{"formula": "D024 ZrPt3", "sg": "P63/mmc", "case": "(0001) surface, 11.5 Å film", "xc": "DFT (PBEsol)", "workfunction [eV]": 5.06}
{"formula": "Ta5Nb2Co6", "sg": "R-3m", "case": "(10-11) surface, 8.4 Å film", "xc": "HSE03", "workfunction [eV]": 4.17}